Simulation summary

1. YRhZn(10-10) slab (P-62m), 18.3 Å thick film: HSE06 hybrid DFT work function 2.99 eV
2. ZrGe2O6 (P-31m): rigid-ion Morse (force field) elastic constant C44 175.7 GPa, Poisson's ratio (Hill average) 0.262, longitudinal speed of sound in a polycrystal 8.914 km/s, transverse speed of sound in a polycrystal 5.062 km/s, elastic Debye temperature 766.5 K
3. Sr4PbS5(100) slab (I4/mmm), 8.4 Å thick film: optB86b-vdW ionization energy 4.49 eV
4. CaLa2Pt2(100) slab (P4/mbm), 7.9 Å thick film: r2SCAN+SOC density of states within about 0.2 eV of the Fermi level 0.853 states/eV per atom